First-principles data

Ba3PuZr2O9 [P-3m1] was studied in r2SCAN meta-GGA, where its electron DOS mass m_de equals 16 m0, its N_c at 300 K equals 1.7e+21 cm⁻³, its spacing of the two lowest conduction bands in the spin channel of the CBM equals 0.45 eV, its density of states effective mass of holes equals 16 m0, its effective density of states in the valence band at 300 K equals 1.6e+21 cm⁻³ and its ΔE to next VB (same spin) equals 0.12 eV.
Within r²SCAN+rVV10, CeSeBr [P21/c] is found to have an electron DOS mass m_de of 17 m0, a N_c at 300 K of 1.8e+21 cm⁻³, a spacing of the two lowest conduction bands in the spin channel of the CBM of 0.00 eV, a separation between the spin-up and spin-down conduction band minima of 0.68 eV, a density of states effective mass of holes of 26 m0 and an effective density of states in the valence band at 300 K of 3.2e+21 cm⁻³.
Ca2MgCrN4 [Pmn21] was studied in r2SCAN meta-GGA, where its electron DOS mass m_de equals 5.3 m0, its N_c at 300 K equals 3e+20 cm⁻³, its energy separation to the next conduction band equals 0.06 eV, its m_h* equals 2.2 m0, its density of states effective mass of holes equals 2.3 m0 and its effective density of states in the valence band at 300 K equals 8.6e+19 cm⁻³.
Within r2SCAN meta-GGA, sternbergite (AgFe2S3) is found to have an electron DOS mass m_de of 1.4 m0, a N_c at 300 K of 4.2e+19 cm⁻³, a spacing of the two lowest conduction bands in the spin channel of the CBM of 0.03 eV, a m_h* of 4.0 m0, a density of states effective mass of holes of 3.5 m0 and an effective density of states in the valence band at 300 K of 1.7e+20 cm⁻³.
Within r²SCAN+rVV10, TbH2Br [R-3m] is found to have an electron DOS mass m_de of 2.6 m0, a N_c at 300 K of 1.1e+20 cm⁻³, an energy separation to the next conduction band of 0.39 eV, a m_h* of 0.27 m0, a density of states effective mass of holes of 0.66 m0 and an effective density of states in the valence band at 300 K of 1.3e+19 cm⁻³.
Within r2SCAN meta-GGA, K4CdPd3O8 [C2/m] is found to have an electron DOS mass m_de of 1.8 m0, a N_c at 300 K of 5.9e+19 cm⁻³, an energy separation to the next conduction band of 0.25 eV, a m_h* of 2.0 m0, a density of states effective mass of holes of 2.3 m0 and an effective density of states in the valence band at 300 K of 8.6e+19 cm⁻³.
Gd2GeO5 [Pnma] was studied in r2SCAN meta-GGA, where its electron DOS mass m_de equals 0.42 m0, its N_c at 300 K equals 6.9e+18 cm⁻³, its spacing of the two lowest conduction bands in the spin channel of the CBM equals 0.46 eV, its separation between the spin-up and spin-down conduction band minima equals 0.02 eV, its m_h* equals 5.2 m0 and its density of states effective mass of holes equals 5.3 m0.
KBiMgBr6 [P312] was studied in r²SCAN+rVV10, where its electron DOS mass m_de equals 2.2 m0, its N_c at 300 K equals 8.1e+19 cm⁻³, its energy separation to the next conduction band equals 0.18 eV, its m_h* equals 6.8 m0, its density of states effective mass of holes equals 11 m0 and its effective density of states in the valence band at 300 K equals 9.6e+20 cm⁻³.
Within r2SCAN meta-GGA, MgIrF6 [R-3] is found to have an electron DOS mass m_de of 7.2 m0, a N_c at 300 K of 4.8e+20 cm⁻³, a spacing of the two lowest conduction bands in the spin channel of the CBM of 2.90 eV, a separation between the spin-up and spin-down conduction band minima of 2.61 eV, a m_h* of 15 m0 and a density of states effective mass of holes of 19 m0.
Within r2SCAN meta-GGA, TaMnIrAl [F-43m] is found to have an electron DOS mass m_de of 0.61 m0, a N_c at 300 K of 1.2e+19 cm⁻³, an energy separation to the next conduction band of 0.66 eV, a m_h* of 0.67 m0, a density of states effective mass of holes of 1.3 m0 and an effective density of states in the valence band at 300 K of 3.7e+19 cm⁻³.
C18H9BBrF2N3 [P-1] was studied in r²SCAN+rVV10, where its electron DOS mass m_de equals 6.7 m0, its N_c at 300 K equals 4.4e+20 cm⁻³, its energy separation to the next conduction band equals 0.05 eV, its m_h* equals 3.3 m0, its density of states effective mass of holes equals 6.1 m0 and its effective density of states in the valence band at 300 K equals 3.8e+20 cm⁻³.
Within r2SCAN meta-GGA, Sr2C3 [Fdd2] is found to have an electron DOS mass m_de of 3.2 m0, a N_c at 300 K of 1.4e+20 cm⁻³, an energy separation to the next conduction band of 0.20 eV, a m_h* of 1.1 m0, a density of states effective mass of holes of 1.8 m0 and an effective density of states in the valence band at 300 K of 6.1e+19 cm⁻³.